Compound; Symmetry; Case; Method; Remark; Result
monoclinic ordered In0.5Ga0.5As0.75Sb0.25; Pm, #6; -; DFT-r2SCAN; doubtful: it includes the strain energy of another functional's geometry; E_form -0.31 eV atom⁻¹
VMo2ReS8; -; free-standing 2D crystal; DFT-r2SCAN; -; ionization potential (IP) 5.93 eV